Within DFT-LDA, SrNbAsO2 [P4/mmm] is found to have an average DOS within approximately ±0.2 eV of the Fermi level of 0.122 states/eV per atom. Co3CuN [Pm-3m] was studied in vdW-DF-C09, where its average DOS within approximately ±0.2 eV of the Fermi level equals 1.472 states/eV per atom, its spin polarisation of the electronic states near the Fermi level equals -52.66 %, its Voigt–Reuss–Hill shear modulus equals 103.9 GPa, its VRH-averaged elastic modulus E equals 270.3 GPa, its elastic tensor component C11 equals 416.6 GPa and its elastic tensor component C12 equals 131.0 GPa. cubic TaNiCo4 [F-43m] (cell parameters taken from TaIrCo4) was studied in r²SCAN, where its average DOS within approximately ±0.2 eV of the Fermi level equals 1.149 states/eV per atom, its spin polarisation of the electronic states near the Fermi level equals -59.82 % and its largest atomic spin magnetic moment equals 1.812 μ_B. Within r2SCAN+SOC, monoclinic Zr2CoNiSi2 [C2/m] is found to have an average DOS within approximately ±0.2 eV of the Fermi level of 0.534 states/eV per atom. TaB [Cmcm] (+1% biaxial strain in the (001) plane) was studied in r²SCAN, where its average DOS within approximately ±0.2 eV of the Fermi level equals 0.204 states/eV per atom, its average vF equals 6.822 10⁵ m/s, its total energy per atom referenced to zero strain equals 4.241 meV per atom and its mean biaxial stress (tension positive) equals 6.008 GPa. rhombohedral Ba2PtNi3 [R-3m] was studied in GGA-PBEsol, where its average DOS within approximately ±0.2 eV of the Fermi level equals 0.498 states/eV per atom, its Voigt–Reuss–Hill shear modulus equals 30.46 GPa, its VRH-averaged elastic modulus E equals 82.50 GPa, its elastic tensor component C11 equals 133.3 GPa, its elastic tensor component C12 equals 70.02 GPa and its elastic tensor component C13 equals 74.52 GPa. Ta2Mo5 [C2/m] (on the lattice of V2Mo5) was studied in r²SCAN, where its average DOS within approximately ±0.2 eV of the Fermi level equals 0.463 states/eV per atom, its Voigt–Reuss–Hill shear modulus equals 145.3 GPa, its VRH-averaged elastic modulus E equals 383.2 GPa, its Poisson's ratio (Voigt–Reuss–Hill average) equals 0.319, its longitudinal wave speed cL in a polycrystal equals 6.387 km/s and its vt (polycrystal) equals 3.293 km/s. Within GGA-PBEsol, monoclinic La3Cu2Zn4 [C2/m] is found to have an average DOS within approximately ±0.2 eV of the Fermi level of 0.766 states/eV per atom. Within SOGGA, In6Ag2Ga [P-3m1] is found to have an average DOS within approximately ±0.2 eV of the Fermi level of 0.386 states/eV per atom. Within rVV10, Bi2Te3-type indium(III) telluride (+2.25% axial strain along [11-20] at fixed cross-section) is found to have an average DOS within approximately ±0.2 eV of the Fermi level of 0.322 states/eV per atom, a total energy per atom referenced to zero strain of 3.257 meV per atom and a uniaxial stress (tension positive) of 1.391 GPa. Within DFT-LDA, tetragonal Co3Pd5 [P4/mmm] ((001) biaxial strain, ε = -1.5%) is found to have an average DOS within approximately ±0.2 eV of the Fermi level of 0.989 states/eV per atom, a spin polarisation of the electronic states near the Fermi level of -64.37 %, a largest atomic spin magnetic moment of 1.909 μ_B, a magnetocrystalline anisotropy energy E_MCA (positive favors an easy axis) of -0.040 meV per atom, a MAE per unit volume (positive for easy-axis anisotropy) of -0.504 MJ/m³ and a M_orb for the most magnetic atomic species of 0.091 μ_B. Sr2RuS4 [I4/mmm] (at 4 GPa) was studied in DFT-LDA, where its average DOS within approximately ±0.2 eV of the Fermi level equals 0.659 states/eV per atom. Within WC, monoclinic CoNiSi2 [P21] is found to have an average DOS within approximately ±0.2 eV of the Fermi level of 0.406 states/eV per atom. NaCl-type indium phosphide (at p = 1 GPa) was studied in vdW-DF3-opt2, where its average DOS within approximately ±0.2 eV of the Fermi level equals 0.555 states/eV per atom, its average vF equals 7.395 10⁵ m/s, its Voigt–Reuss–Hill shear modulus equals 37.97 GPa, its VRH-averaged elastic modulus E equals 98.50 GPa, its elastic tensor component C11 equals 167.5 GPa and its elastic tensor component C12 equals 37.67 GPa. Measurements on InP (F-43m) at ambient pressure find a shear modulus of 34 GPa and a Young's modulus of 89 GPa. Within GGA-PBEsol, trigonal Ag2Au2Sn [P3m1] (remark: doubtful) is found to have an average DOS within approximately ±0.2 eV of the Fermi level of 0.348 states/eV per atom. trigonal Ga3PAs2 [P-3m1] was studied in r2SCAN+D3(BJ), where its average DOS within approximately ±0.2 eV of the Fermi level equals 0.438 states/eV per atom. Within vdW-DF3-opt1, Pd2GeSi [P21] (remark: doubtful: it relaxed to a cell whose proportions differ from the given one's by over 8%) is found to have an average DOS within approximately ±0.2 eV of the Fermi level of 0.308 states/eV per atom. Within N12, orthorhombic Ta4IrZn3 [Pmmm] is found to have an average DOS within approximately ±0.2 eV of the Fermi level of 0.530 states/eV per atom. tetragonal Lu4ZrAg5 [P4/mmm] (+3.6% shear, axes [001] and [110]) was studied in MGGAC, where its average DOS within approximately ±0.2 eV of the Fermi level equals 0.788 states/eV per atom. tetragonal Pb2RuTaO6 [P4/mmm] ((110) biaxial strain, ε = -2%) was studied in AM05, where its average DOS within approximately ±0.2 eV of the Fermi level equals 0.397 states/eV per atom, its spin polarisation of the electronic states near the Fermi level equals -15.41 % and its largest atomic spin magnetic moment equals 0.433 μ_B. Within vdW-DF-cx, face-centered cubic nickel is found to have an average DOS within approximately ±0.2 eV of the Fermi level of 1.700 states/eV per atom, an average vF of 2.815 10⁵ m/s, a spin polarisation of the electronic states near the Fermi level of -80.02 % and a largest atomic spin magnetic moment of 0.620 μ_B. When it is measured, the ordered moment is 0.6 μB (fcc, for Ni, 0 K, neutron diffraction). orthorhombic HfNiSi2 [Pmn21] was studied in SCAN, where its average DOS within approximately ±0.2 eV of the Fermi level equals 0.257 states/eV per atom. Within r2SCAN+D3(BJ), 1T-VS2 [P-3m1] (-1.5% biaxial strain in the (10-10) plane) is found to have an average DOS within approximately ±0.2 eV of the Fermi level of 0.708 states/eV per atom, an average vF of 3.237 10⁵ m/s, a total energy per atom referenced to zero strain of 3.316 meV per atom and a mean biaxial stress (tension positive) of -2.122 GPa. Within PBEsol+SOC, MnNi7 [Fm-3m] (at 16 GPa) is found to have an average DOS within approximately ±0.2 eV of the Fermi level of 1.292 states/eV per atom, a largest atomic spin magnetic moment of 2.985 μ_B and a maximum absolute local orbital moment of 0.059 μ_B.